## cubic LaZn (space group #221), at the lattice parameters of YZn
WC results
calculated Eg: 0.00 eV
measured: unstrained LaZn (B2, Pm-3m): band gap = 0 eV (a metal, no gap)

## tetragonal Pb₂ZnSSe₂ (space group #119)
r2SCAN results
remark: without LO-TO splitting
maximum zone-center phonon frequency (no LO-TO splitting): 236 cm⁻¹

## hexagonal Fe₃TlTe₃ (space group #176)
LDA results
E_f: -0.09 eV/atom

## trigonal WSiGe (space group #153), uniaxial strain ε = -1.5% along [0001]
r2SCAN results
average strain perpendicular to the loading direction: 0.480 %